hydroxylated α-Al2O3(0001) slab carrying 15.3 bridging OH groups per square nanometer of surface, O atom (in a molecule with no bond to the surface; bonded to H and C; accepting an H bond from O, donating an H bond to O) of intact adsorbed acetylacetone (enol), surface concentration Γ = 0.73 nm⁻² by HSE06 ΔSCF on r2SCAN+rVV10 geometries → EB(O 1s) (adsorbate-free surface E_vac = 0, calibrated to one experimental line) 537.98 eV, O 1s binding energy shift relative to the substrate peak 3.82 eV